{"formula": "GaAlO3", "sg": "Pna21, no. 33", "case": "V_{Ga} defect, 4a site (0.18, 0.84, 0.19), most favorable growth conditions for the defect", "xc": "r2SCAN with HSE06 band edges", "formation energy at the VBM for charge state +3 [eV]": 3.56, "formation energy at the VBM for charge state +1 [eV]": 4.31, "formation energy at the VBM for charge state -1 [eV]": 7.04, "formation energy at the VBM for charge state -2 [eV]": 7.89, "formation energy at the VBM for charge state -3 [eV]": 11.03}
{"formula": "palladium ditelluride", "sg": "Cmc21, no. 36", "xc": "hybrid DFT (HSE06)", "computed band gap of the monolayer [eV]": 0.44}